First-principles data

| Crystal | Space group | Functional | Total magnetic moment per atom [μB/atom] |
|---|---|---|---|
| Al2Si5P3 | I-4m2, no. 119 | r2SCAN meta-GGA | 0.0 |
| PdSCl2 | P-1, no. 2 | r2SCAN+rVV10 | 0.0 |
| AlIrSr2 | P-6m2, no. 187 | r2SCAN meta-GGA | 0.0 |
| In2Sr4N | I41/amd, no. 141 | r2SCAN+rVV10 | 0.0 |
| Zn3In2Te6 | R3 | HSE06+D3 | 0.0 |
| CaGeN2 | I-42d, no. 122 | r2SCAN+rVV10 | 0.0 |
| BiRbCl2F2 | Cmcm, no. 63 | r2SCAN+rVV10 | 0.0 |
| LaGe2O5F | Cm, no. 8 | r2SCAN meta-GGA | 0.0 |
| Be3NiFe | Cmcm, no. 63 | r2SCAN meta-GGA | 0.0 |
| MoLiN2 | R3m, no. 160 | DFT (PBE) | 0.0 |
| Li3B5O9 | P21, no. 4 | r2SCAN meta-GGA | 0.0 |
| niobium oxide dibromide | C2, no. 5 | r2SCAN+rVV10 | 0.0 |
| SrSbBr2F5 | P-1, no. 2 | r2SCAN+rVV10 | 0.0 |
| indium gallium zinc oxide | R3m, no. 160 | r2SCAN+rVV10 | 0.0 |
| Ru2WVTa4 | I4/mmm, no. 139 | r2SCAN+rVV10 | 0.0 |
| GaTcZr | Imma, no. 74 | r2SCAN meta-GGA | 0.0 |
| ScSbTe | P4/nmm | r2SCAN meta-GGA | 0.0 |
| germanium arsenide | P2/m, no. 10 | optB86b-vdW | 0.0 |
| HgCsSb | P63/mmc, no. 194 | DFT (PBEsol) | 0.0 |
| Sn2TeBr2 | R-3m, no. 166 | HSE06+D3 | 0.0 |
| Na2Sr2N | P-3m1 | r2SCAN+rVV10 | 0.0 |
| Hf2TaTc2Ir | P4/mmm | DFT (PBEsol) | 0.0 |
| Na2TeO4 | Imma | r2SCAN meta-GGA | 0.0 |
| 1T-PdSe2 | P-3m1 | DFT (PBEsol) | 0.0 |